## chromium gallium carbide MAX phase, Re on the Cr site, 1 out of 16
HSE results
DOS within ~0.4 eV of EF: 0.225 states/eV per atom
spin polarization P close to the Fermi level: 18.40 %
net μ_spin per cell: 35.01 μ_B
largest on-site spin moment: 2.549 μ_B

## UFe3B2 (uranium iron boride) (P6/mmm, #191), neutral vacancy on the B sublattice, supercell of 36 atoms
r²SCAN results
DOS within ~0.4 eV of EF: 0.829 states/eV per atom

## MnAgIn2Te4 (manganese silver indium telluride) (I-42m, #121)
r²SCAN results
DOS within ~0.4 eV of EF: 0.329 states/eV per atom
spin polarization P close to the Fermi level: -42.63 %
largest on-site spin moment: 4.379 μ_B

## SnGe2 (tin germanide) (I-4m2, #119), Al on the Ge site (next to 4 Sn), 1 out of 20
r²SCAN+SOC results
DOS within ~0.4 eV of EF: 0.145 states/eV per atom

## Co2ZrSi2 (cobalt zirconium silicide) (I4/mmm, #139), Ga on the Zr site, 1 out of 5
TM results
DOS within ~0.4 eV of EF: 0.547 states/eV per atom

## Ti-Co-Pt-Al compound TiCoPtAl (I-4m2, #119), neutral vacancy on the Pt sublattice, supercell of 32 atoms
vdW-DF3-opt1 results
DOS within ~0.4 eV of EF: 0.519 states/eV per atom

## Y3IrPtAgIn3 (P3, #143)
r²SCAN results
DOS within ~0.4 eV of EF: 0.524 states/eV per atom

## Sc4AgZn2Al (R-3m), neutral Zn vacancy, 32-atom cell
vdW-DF3-opt2 results
DOS within ~0.4 eV of EF: 0.894 states/eV per atom

## NbW3S6Te2 (P3m1, #156)
SCAN+rVV10 results
DOS within ~0.4 eV of EF: 0.266 states/eV per atom

## Ti2CN (P-1, #2)
GGA-PBEsol results
DOS within ~0.4 eV of EF: 0.311 states/eV per atom

## V-Ni compound VNi (P4/nmm, #129), neutral vacancy on the Ni sublattice, supercell of 32 atoms
BLYP results
DOS within ~0.4 eV of EF: 1.005 states/eV per atom

## Y6C2PS3 (C2/m, #12), B on the C site, 1 out of 6
r²SCAN+rVV10 results
DOS within ~0.4 eV of EF: 0.153 states/eV per atom

## Ta2Ge (tantalum germanide) (I4/mcm, #140), neutral vacancy on the Ge sublattice, supercell of 24 atoms
rVV10 results
DOS within ~0.4 eV of EF: 0.662 states/eV per atom

## LuAuIn (P31m)
optB88-vdW results
DOS within ~0.4 eV of EF: 0.345 states/eV per atom

## Nb4B2SnS (P-6m2, #187)
BEEF-vdW results
remark: doubtful: the average over energy may be far from the value at the Fermi level itself, and can even change the other way
DOS within ~0.4 eV of EF: 0.411 states/eV per atom

## TiS (P63/mmc), Zr substituting for Ti, 1 in 18
r²SCAN results
DOS within ~0.4 eV of EF: 0.609 states/eV per atom